beta-PdCu / HSE06 / DOS near E_F (about ±0.2 eV) 0.195 states/eV per atom / average band velocity magnitude at E_F 10.44 10⁵ m/s
molybdenum diarsenide in C2/m, No. 12, pressurized to 20 GPa / r²SCAN+rVV10 / DOS near E_F (about ±0.2 eV) 0.247 states/eV per atom
α-elemental tin in Fd3̄m, No. 227, pressurized to 2 GPa / r²SCAN / DOS near E_F (about ±0.2 eV) 0.019 states/eV per atom
BaPtCu₄ intermetallic in P6̄m2, No. 187 / HISS+SOC / DOS near E_F (about ±0.2 eV) 0.262 states/eV per atom
V3SnN in Pm-3m / LDA / DOS near E_F (about ±0.2 eV) 1.046 states/eV per atom / G_Hill 89.61 GPa / Young's modulus (Voigt–Reuss–Hill average) 237.9 GPa / stiffness matrix element C11 373.0 GPa / stiffness matrix element C12 158.1 GPa / stiffness matrix element C44 79.35 GPa
CoPt₂Al₄ intermetallic in R3̄m, No. 166 / AM05 / DOS near E_F (about ±0.2 eV) 0.188 states/eV per atom
Nb₃W intermetallic in Pm3̄n, No. 223, shear strain of +3.38% between the [001] and [110] directions / SCAN / DOS near E_F (about ±0.2 eV) 1.153 states/eV per atom
Sc₃TiAu₄ intermetallic in P4/mmm, No. 123, with the lattice vectors of Sc₃TiIr₄ / AM05 / DOS near E_F (about ±0.2 eV) 0.907 states/eV per atom
HfAg2 in P6/mmm / HISS / DOS near E_F (about ±0.2 eV) 0.496 states/eV per atom / average band velocity magnitude at E_F 6.015 10⁵ m/s / G_Hill 44.23 GPa / Young's modulus (Voigt–Reuss–Hill average) 117.2 GPa / stiffness matrix element C11 201.2 GPa / stiffness matrix element C12 92.38 GPa
NiCu₃ intermetallic in Pm3̄m, No. 221, with the lattice vectors of NiPt₃ / LDA (remark: doubtful) / DOS near E_F (about ±0.2 eV) 0.608 states/eV per atom / average band velocity magnitude at E_F 3.709 10⁵ m/s
ZnTiGa₂ intermetallic in P4/mmm, No. 123 / MS2 / DOS near E_F (about ±0.2 eV) 0.268 states/eV per atom / average band velocity magnitude at E_F 7.228 10⁵ m/s
potassium strontium hafnium oxide (KSrHf₂O₆) in P4/mmm, No. 123 / r²SCAN / DOS near E_F (about ±0.2 eV) 0.578 states/eV per atom